Calculated properties

formula  space group  functional  result
V₃P  I4̄, no. 82  r2SCAN  plasma frequency 1.68 eV; rms Fermi velocity 1.36 ×10⁵ m/s; resistivity times mean free path 25.7 ×10⁻¹⁶ Ω m²; lowest plasma frequency 1.59 eV; highest plasma frequency 1.83 eV; resistivity times mean free path along best axis 23.4 ×10⁻¹⁶ Ω m²
RuPb₃O₇  Cmmm, no. 65  r2SCAN  plasma frequency 1.35 eV; rms Fermi velocity 2.34 ×10⁵ m/s; resistivity times mean free path 67.6 ×10⁻¹⁶ Ω m²; lowest plasma frequency 0.81 eV; highest plasma frequency 1.78 eV; resistivity times mean free path along best axis 39.7 ×10⁻¹⁶ Ω m²
CuSrGe  P6̄m2, no. 187  r2SCAN  plasma frequency 4.78 eV; rms Fermi velocity 5.91 ×10⁵ m/s; resistivity times mean free path 14.7 ×10⁻¹⁶ Ω m²; lowest plasma frequency 2.17 eV; highest plasma frequency 5.65 eV; resistivity times mean free path along best axis 11.3 ×10⁻¹⁶ Ω m²
SnIn₅Ca₆  Cmmm, no. 65  r2SCAN  plasma frequency 5.04 eV; rms Fermi velocity 7.93 ×10⁵ m/s; resistivity times mean free path 16.1 ×10⁻¹⁶ Ω m²; lowest plasma frequency 5.01 eV; highest plasma frequency 5.07 eV; resistivity times mean free path along best axis 15.5 ×10⁻¹⁶ Ω m²
Ag2MgGaS4  I-4  r2SCAN  plasma frequency 1.59 eV; rms Fermi velocity 1.65 ×10⁵ m/s; resistivity times mean free path 37.0 ×10⁻¹⁶ Ω m²; lowest plasma frequency 1.55 eV; highest plasma frequency 1.61 eV; resistivity times mean free path along best axis 34.0 ×10⁻¹⁶ Ω m²
NiMgSrGe₂  I4̄m2, no. 119  r2SCAN  plasma frequency 4.15 eV; rms Fermi velocity 5.41 ×10⁵ m/s; resistivity times mean free path 16.0 ×10⁻¹⁶ Ω m²; lowest plasma frequency 4.10 eV; highest plasma frequency 4.24 eV; resistivity times mean free path along best axis 15.0 ×10⁻¹⁶ Ω m²
Co14NiIr  P4/mmm  r2SCAN  plasma frequency 5.56 eV; rms Fermi velocity 4.19 ×10⁵ m/s; resistivity times mean free path 9.00 ×10⁻¹⁶ Ω m²; spin polarisation of current 55 %
Ru₃Si  P4/mmm, no. 123  r2SCAN  plasma frequency 5.86 eV; rms Fermi velocity 5.28 ×10⁵ m/s; resistivity times mean free path 8.35 ×10⁻¹⁶ Ω m²; lowest plasma frequency 4.93 eV; highest plasma frequency 6.28 eV; resistivity times mean free path along best axis 7.36 ×10⁻¹⁶ Ω m²
Ga₂AgPtSr  P4/nmm, no. 129  r2SCAN  plasma frequency 4.72 eV; rms Fermi velocity 5.97 ×10⁵ m/s; resistivity times mean free path 13.7 ×10⁻¹⁶ Ω m²; lowest plasma frequency 3.72 eV; highest plasma frequency 5.15 eV; resistivity times mean free path along best axis 11.2 ×10⁻¹⁶ Ω m²
Zn₅Ta₄  I4/mmm, no. 139  r2SCAN  plasma frequency 4.59 eV; rms Fermi velocity 5.55 ×10⁵ m/s; resistivity times mean free path 13.8 ×10⁻¹⁶ Ω m²; lowest plasma frequency 3.41 eV; highest plasma frequency 6.33 eV; resistivity times mean free path along best axis 7.17 ×10⁻¹⁶ Ω m²
FeCrZr  C2/m, no. 12  r2SCAN  plasma frequency 3.38 eV; rms Fermi velocity 3.13 ×10⁵ m/s; resistivity times mean free path 14.6 ×10⁻¹⁶ Ω m²; lowest plasma frequency 3.01 eV; highest plasma frequency 3.64 eV; resistivity times mean free path along best axis 13.0 ×10⁻¹⁶ Ω m²
NiNa₂IO₆  C2/m, no. 12  r2SCAN  plasma frequency 1.58 eV; rms Fermi velocity 1.45 ×10⁵ m/s; resistivity times mean free path 29.8 ×10⁻¹⁶ Ω m²; lowest plasma frequency 1.54 eV; highest plasma frequency 1.65 eV; resistivity times mean free path along best axis 28.0 ×10⁻¹⁶ Ω m²
SrCoIrGe2  I-4m2  r2SCAN  plasma frequency 3.34 eV; rms Fermi velocity 5.29 ×10⁵ m/s; resistivity times mean free path 24.4 ×10⁻¹⁶ Ω m²; lowest plasma frequency 2.91 eV; highest plasma frequency 4.05 eV; resistivity times mean free path along best axis 18.8 ×10⁻¹⁶ Ω m²
Al₃Ag₅Sr₂  Ibam, no. 72  r2SCAN  plasma frequency 3.32 eV; rms Fermi velocity 4.99 ×10⁵ m/s; resistivity times mean free path 24.6 ×10⁻¹⁶ Ω m²; lowest plasma frequency 2.71 eV; highest plasma frequency 3.92 eV; resistivity times mean free path along best axis 19.2 ×10⁻¹⁶ Ω m²
V₂PtS₆  C2/m, no. 12  r2SCAN+rVV10  plasma frequency 1.93 eV; rms Fermi velocity 3.76 ×10⁵ m/s; resistivity times mean free path 53.2 ×10⁻¹⁶ Ω m²; lowest plasma frequency 0.51 eV; highest plasma frequency 3.11 eV; resistivity times mean free path along best axis 22.2 ×10⁻¹⁶ Ω m²
VZrB₂  Amm2, no. 38  r2SCAN  plasma frequency 2.73 eV; rms Fermi velocity 3.06 ×10⁵ m/s; resistivity times mean free path 21.6 ×10⁻¹⁶ Ω m²; lowest plasma frequency 2.12 eV; highest plasma frequency 3.53 eV; resistivity times mean free path along best axis 14.0 ×10⁻¹⁶ Ω m²
ScMg2Rh3  P-3m1  r2SCAN  plasma frequency 5.99 eV; rms Fermi velocity 7.26 ×10⁵ m/s; resistivity times mean free path 10.2 ×10⁻¹⁶ Ω m²; lowest plasma frequency 5.84 eV; highest plasma frequency 6.07 eV; resistivity times mean free path along best axis 10.0 ×10⁻¹⁶ Ω m²
Sc6Zr2N  C2/c  r2SCAN  plasma frequency 1.22 eV; rms Fermi velocity 1.34 ×10⁵ m/s; resistivity times mean free path 49.8 ×10⁻¹⁶ Ω m²; lowest plasma frequency 0.90 eV; highest plasma frequency 1.37 eV; resistivity times mean free path along best axis 40.8 ×10⁻¹⁶ Ω m²
Al₂IrZr₆  P6̄2m, no. 189  r2SCAN  plasma frequency 3.82 eV; rms Fermi velocity 3.20 ×10⁵ m/s; resistivity times mean free path 11.8 ×10⁻¹⁶ Ω m²; lowest plasma frequency 2.54 eV; highest plasma frequency 5.55 eV; resistivity times mean free path along best axis 6.56 ×10⁻¹⁶ Ω m²
ZnHf₆C₄  Cmcm, no. 63  r2SCAN  plasma frequency 3.00 eV; rms Fermi velocity 4.24 ×10⁵ m/s; resistivity times mean free path 24.5 ×10⁻¹⁶ Ω m²; lowest plasma frequency 2.04 eV; highest plasma frequency 3.86 eV; resistivity times mean free path along best axis 15.2 ×10⁻¹⁶ Ω m²
In₈AgMg₂  P4/mmm, no. 123  r2SCAN  plasma frequency 7.54 eV; rms Fermi velocity 11.5 ×10⁵ m/s; resistivity times mean free path 10.4 ×10⁻¹⁶ Ω m²; lowest plasma frequency 7.19 eV; highest plasma frequency 7.71 eV; resistivity times mean free path along best axis 10.1 ×10⁻¹⁶ Ω m²
Zr2GaSi  Amm2  r2SCAN  plasma frequency 3.74 eV; rms Fermi velocity 4.91 ×10⁵ m/s; resistivity times mean free path 17.8 ×10⁻¹⁶ Ω m²; lowest plasma frequency 2.87 eV; highest plasma frequency 4.89 eV; resistivity times mean free path along best axis 10.4 ×10⁻¹⁶ Ω m²
Au₉Pt₄Sc₁₁  Cmmm, no. 65  r2SCAN  plasma frequency 4.01 eV; rms Fermi velocity 4.33 ×10⁵ m/s; resistivity times mean free path 14.3 ×10⁻¹⁶ Ω m²; lowest plasma frequency 3.34 eV; highest plasma frequency 4.92 eV; resistivity times mean free path along best axis 10.3 ×10⁻¹⁶ Ω m²
CuRhGe₂  Pmc2₁, no. 26  r2SCAN  plasma frequency 4.37 eV; rms Fermi velocity 6.17 ×10⁵ m/s; resistivity times mean free path 17.3 ×10⁻¹⁶ Ω m²; lowest plasma frequency 2.63 eV; highest plasma frequency 5.05 eV; resistivity times mean free path along best axis 13.0 ×10⁻¹⁶ Ω m²